Calculated properties

Within r2SCAN+rVV10, Br2 Te5 in C2/c is found to have an enthalpy of formation of -0.10 eV atom⁻¹.

Within DFT-r2SCAN, SrMg3Au2 in P6/mmm is found to have an enthalpy of formation of -0.57 eV atom⁻¹.

Within r2SCAN+rVV10, Ba5 Fe4 S11 in Pmn2₁ is found to have an enthalpy of formation of -1.56 eV atom⁻¹.

Within DFT-r2SCAN, Ra3SeO6 in R-3 is found to have an enthalpy of formation of -2.10 eV atom⁻¹.

Within DFT-r2SCAN, Al3 Au1 Sc4 in P4/mmm is found to have an enthalpy of formation of -0.56 eV atom⁻¹.

Eu2SI in R-3m was studied in r2SCAN+rVV10, where its enthalpy of formation equals -1.95 eV atom⁻¹.

Within r2SCAN+rVV10, C16H20N2O in C2 is found to have an enthalpy of formation of -0.13 eV atom⁻¹.

Within r2SCAN+rVV10, C₆H₉ClINO in P2₁/c is found to have an enthalpy of formation of -0.29 eV atom⁻¹.

Within DFT-r2SCAN, Nb2Ni2In in P42/mnm is found to have an enthalpy of formation of -0.26 eV atom⁻¹.

Ge3 Mn2 Rh1 Sc3 in Amm2 was studied in DFT-r2SCAN, where its enthalpy of formation equals -0.83 eV atom⁻¹.

KTbO2 in R-3m was studied in DFT-r2SCAN, where its enthalpy of formation equals -3.01 eV atom⁻¹.

Nd1 Se4 Tb1 Tl2 in P2/m was studied in r2SCAN+rVV10, where its enthalpy of formation equals -1.59 eV atom⁻¹.

Within DFT-r2SCAN, Ba3 Pd2 Sn4 in C2/m is found to have an enthalpy of formation of -0.75 eV atom⁻¹.

Within DFT-r2SCAN, Ag1 Cu1 Pd1 in C2/m is found to have an enthalpy of formation of -0.04 eV atom⁻¹.

CsMn2PuCl8 in R-3 was studied in r2SCAN+U+rVV10, where its enthalpy of formation equals -1.95 eV atom⁻¹.

Al1 Ga1 Pd2 Sr1 in P4/nmm was studied in DFT-r2SCAN, where its enthalpy of formation equals -0.76 eV atom⁻¹.

Cd1 Na2 Pu1 Se4 in P2/m was studied in r2SCAN+rVV10, where its enthalpy of formation equals -1.31 eV atom⁻¹.

Fe2 In9 Sr1 in P6/mmm was studied in DFT-r2SCAN, where its enthalpy of formation equals -0.08 eV atom⁻¹.

selenium disulfide in P1 was studied in r2SCAN+rVV10, where its enthalpy of formation equals 0.11 eV atom⁻¹.

Within DFT-r2SCAN, Cs3 K1 O6 in R-3c is found to have an enthalpy of formation of -1.00 eV atom⁻¹.

Al3 Nb5 in I4/mcm was studied in DFT-r2SCAN, where its enthalpy of formation equals -0.31 eV atom⁻¹.

Tb2Ti3Si4 in P41212 was studied in DFT-r2SCAN, where its enthalpy of formation equals -0.86 eV atom⁻¹.

Na2ZnAlF7 in Imma was studied in DFT-r2SCAN, where its enthalpy of formation equals -3.23 eV atom⁻¹.

Ni3 Si1 W2 in Amm2 was studied in DFT-r2SCAN, where its enthalpy of formation equals -0.22 eV atom⁻¹.

In7 Mg3 Ni2 in Cmmm was studied in DFT-r2SCAN, where its enthalpy of formation equals -0.10 eV atom⁻¹.

Ba1 F1 Li1 S1 in P4/nmm was studied in DFT-r2SCAN, where its enthalpy of formation equals -2.76 eV atom⁻¹.

Pd2 Sc1 Y2 in P4/mbm was studied in DFT-r2SCAN, where its enthalpy of formation equals -0.73 eV atom⁻¹.

Within r2SCAN+rVV10, Ba2 Cu1 F2 Te2 in P-4m2 is found to have an enthalpy of formation of -2.42 eV atom⁻¹.

Cs1 Li1 Te4 Y2 in Cmcm was studied in r2SCAN+rVV10, where its enthalpy of formation equals -1.57 eV atom⁻¹.

Within DFT-r2SCAN, O6 Rb1 Ta1 U1 in Imma is found to have an enthalpy of formation of -3.06 eV atom⁻¹.

Within DFT-r2SCAN, Hf2 Pd9 Pt1 in P4/mmm is found to have an enthalpy of formation of -0.61 eV atom⁻¹.

Within r2SCAN+rVV10, C12H13NO3 in P21 is found to have an enthalpy of formation of -0.27 eV atom⁻¹.